LAK on r2SCAN geometries run on amorphous In-Ga-Zn oxide (In:Ga:Zn = 1:4:1), H atom (neighbours Ga at 1.70 Å (which has 5 O), Ga at 1.77 Å (5 O); nearest O at 2.20 and 2.30 Å) at an O vacancy with one H 3.7 Å away (charge 0; as H on metal; the missing O was bonded to 3 Ga; the metals nearest to the vacant site are Ga at 1.5 Å, Zn at 2.1 Å, Ga at 2.6 Å, Ga at 3.1 Å and In at 4.0 Å) (remark: not checked against measurements; a learned potential made the glass; this form is never the stable one in HSE06) finished: isotropic part of the ¹H hyperfine tensor = 10.7 MHz, principal value of A(¹H) with the smallest magnitude = 8.9 MHz, intermediate-magnitude principal value of the ¹H hyperfine tensor = 10.2 MHz, strongest principal hyperfine coupling to the hydrogen-1 nucleus = 13.1 MHz
r2SCAN+rVV10 run on lone Ag adatom on TiN(111) with a complete NH adlayer where the next N atoms would sit (remark: this method missed its lab check on barriers; an idealized termination) finished: hopping barrier along the easiest diffusion direction = 0.027 eV
HSE06 hybrid DFT run on wurtzite GaN (space group P63mc), Ge on Ga's site next to Mn on Ga's site, net spin 3 μB at charge +2 and 4 μB at charge +1 (remark: the pair isn't bound at some charges; such values missed their lab check) finished: emission FWHM at 0 K for electron capture in charge state +2 = 0.49 eV
HSE06-D3(BJ)//r2SCAN+rVV10 with a ωB97M-V cluster correction run on (0001) face of beta-Si3N4 bearing 6.0 fluorine atoms and 6.0 NH groups per square nanometer, etch step (*N)2(*NH)SiF + COF2(g) → (*N)2SiF2 + *NH(COF) (COF2 breaking the Si-N back bond (to *NH)), 1.50 nm² surface cell (remark: r2SCAN+rVV10 missed its lab check on barriers) finished: E_a (from the adsorbed state) = 2.77 eV, relative TS energy (separated reactants = 0) = 2.48 eV, reverse barrier = 0.80 eV, overall activation energy (maximum energy increase from any state to any subsequent state) = 2.77 eV
HSE06 hybrid DFT run on Zn3MgSe4 (space group P-43m, #215), P incorporated on the Mg sublattice (P(Mg)), ordered phase of the alloy (remark: a charge may not be stable; the host's gap may be too narrow) finished: triple donor level (3+/2+) above E_v = 0.57 eV, triple donor level (3+/2+) below E_c = 2.07 eV, double donor level (2+/+) above E_v = 0.68 eV, double donor level (2+/+) below E_c = 1.96 eV
r2SCAN meta-GGA run on amorphous ternary oxide containing indium and gallium in a mole ratio of 1 to 1, In atom (bonded to 4 O and 1 H; to 5 O without the defect; 2.01 Å from the defect) at an O vacancy holding two H (charge +2; as one H on metal and a hydroxyl; the missing O was bonded to 3 In and 1 Ga; nearest metals In at 2.0 Å, In at 2.2 Å, Ga at 2.4 Å, In at 2.8 Å and In at 3.8 Å) (remark: not checked against measurements; a learned potential made the glass; without the cell's charged background, about 0.2 eV higher per unit of positive charge; with the core hole its sign may differ) finished: In 1s BE shift (initial state only) vs. mean In BE of the defect-free film = 0.64 eV, change in the atom's initial-state In 1s binding energy on introducing the defect = 0.55 eV
PBEsol on HSE06 geometries run on bixbyite indium oxide (space group Ia-3, #206), Bi incorporated on the In sublattice (Bi(In)), charge +1, spin 1/2, on the In site with 6 O at a mean 2.19 Å, about C2 symmetry, nucleus: In with 6 O at 2.13 to 2.22 Å, 3.89 Å from the atom with the most spin, mean of 2 alike finished: indium-115 quadrupole coupling constant eQV_zz/h = -99.5 MHz, site spin magnetisation (Voronoi-cell integration) = 0.003 electrons
harmonic transition-state theory on r2SCAN+rVV10//rev-vdW-DF2 run on reaction Ni(iPr-dad)2* → Ni(iPr-dad)* + iPr-dad* on Al-terminated Ni2Al3(10-11), iPr-dad: 1,4-diisopropyl-1,4-diazabutadiene (remark: the same calculation in rev-vdW-DF2 missed its lab check on barriers; the surface itself rearranges; may include the slab's own magnetism; the path may rise further; only an estimate, as no saddle converged) finished: log10 k_b (s⁻¹ per site, unit coverages) at 300 °C = -32.0
ωB97M-V/C-PCM//B3LYP-D4 run on Si–Ge bond scission in aqueous SiH(GeH3)(OH)-GeH3, a molecular model of SiGe, by H2O with the aid of H3PO4, direct mechanism with no adduct intermediate, 3 additional explicit waters, etchant concentration 1 mol/L (remark: this method missed its lab check; ωB97M-V's barriers for Ge and SiGe are far above those from measured etch rates) finished: Gibbs free energy of activation ΔG‡ at 25 °C for the greatest climb from the reactants or any previously reached minimum = 101.6 kJ mol⁻¹, log10(k_Eyring/s⁻¹) per bond at 25 °C with 1 mol/L etchant = -5.0
ωB97X-D3(BJ) run on gas-phase protolysis Ni(CH2CHCH2)Cp + PH3 → Ni(PH2)Cp + CH3CHCH2 finished: entropy change from separated reactants to the transition state on the singlet potential energy surface at 298 K and 1 bar = -152.2 J/(mol K), zero-point energy correction to the activation enthalpy from separated reactants (singlet pathway) = -0.7 kJ mol⁻¹
LAK on r2SCAN geometries run on amorphous mixed oxide of indium, gallium and zinc in the atomic proportions 1:1:2, O atom (bonded to 1 Ga and 2 Zn; 2.99 Å from the defect) at an O vacancy with one H 2.2 Å away (charge -1; as H on metal; the missing O was bonded to 2 Ga and 1 Zn; the metals nearest to the vacant site are Ga at 1.6 Å, Zn at 1.7 Å, Ga at 2.7 Å, Zn at 3.1 Å and Zn at 3.2 Å) (remark: such values missed their lab check; a learned potential made the glass; metals trap two of the electrons, and in HSE06 such forms are almost never as stable as charge +1; includes a lasting rearrangement of the glass) finished: ¹⁷O C_Q = 4.35 MHz
HISS run on interstitial O atom in the vicinity of the a-La2O3/a-SiO2 interface, layer: amorphous La2O3, distance from interface 1: 5.3 Å, bonded atoms: 3 La + 1 O (charge +2), 4 La (charge -2) (remark: one site in one model; shallow levels aren't counted; includes a wider rearrangement of the stack; the defect moves or rebonds away from this site) finished: preferred charge state for a Fermi level at the valence band top of amorphous La2O3 = 2 e, charge state of lowest formation energy at the conduction band minimum of amorphous La2O3 = -2 e
r2SCAN + harmonic transition-state theory run on an O vacancy near the interface of SiO2 on relaxed Si0.25Ge0.75(001), 1.4 Å into the amorphous SiO2 from interface 1, total charge 0, reaction: Si-Si + H2 → Si-H + H-Si (remark: one path at one site in one model; the reactants have a lower arrangement; only H's modes are counted; no tunnelling; not checked against measurements) finished: forward H/D kinetic isotope effect at 125 °C = 2.1, forward H/D kinetic isotope effect at 400 °C = 2.1
HSE06 hybrid DFT run on baddeleyite-type hafnium oxide, Rh in an interstitial position (Rh(i)), charge 0, spin 1/2, about C1 symmetry, nucleus: O with 3 Hf at 2.07 to 2.15 Å and 1 Rh at 2.30 Å, 2.3 Å from the atom with the most spin (remark: this charge is never the stable one) finished: ¹⁷O HFC principal value A_ii (lowest in magnitude) = -32.1 MHz, ¹⁷O principal hyperfine coupling constant (middle by magnitude) = -32.3 MHz, ¹⁷O principal hyperfine coupling constant (largest in magnitude) = -66.2 MHz, core contribution to the ¹⁷O Fermi contact term = 8.82 MHz
HISS + transition-state theory with a kT/h prefactor run on regular O atom near the interface of amorphous Al2O3 on SnO(001), 1.5 Å into the amorphous Al2O3 from interface 2, total charge +1, reaction: O-H → H on another O, sought towards the channel's middle (remark: one path at one site in one model; not checked against measurements) finished: decadic logarithm of the forward rate constant in 1/s, corrected for zero-point energy, at 125 °C = -7.8, decadic logarithm of the forward rate constant in 1/s, corrected for zero-point energy, at 400 °C = 0.9, log10(k_reverse [s⁻¹]) at 125 °C, incl. ZPE = -10.1, log10(k_reverse [s⁻¹]) at 400 °C, incl. ZPE = -0.5
LDA + Kubo-Greenwood on PBEsol geometries run on NiAl (nickel monoaluminide) (space group Pm-3m, #221), chlorine atoms randomly occupying nickel lattice sites, Ni-site fraction 12%, overall site fraction 6.1/100, no phonons, direction-averaged (remark: many defects may have changed form on relaxing) finished: ρ_0 = 94.5 μΩ-cm, specific residual resistivity of the defects ρ_0/c = 15 μΩ cm per % of sites